DFT results

Formula & System & Functional & Remark & Diffusion barrier of the Ta_IrV_Ir pair along [-101] [eV] & Diffusion barrier of the Ta_IrV_Ir pair along [1-21] [eV] \\
\hline
tantalum diffusion along the coincidence-site-lattice interface between iridium (111) and titanium-terminated TiN(111) & lattices matched 16:13 by surface cells, in-plane rotation 13.9°, TiN lattice strained to fit by 0.8% and 0.8% & r²SCAN & this method missed its lab check; an idealized interface; metastable, as the host can rebuild around the defect & 2.93 & 2.93 \\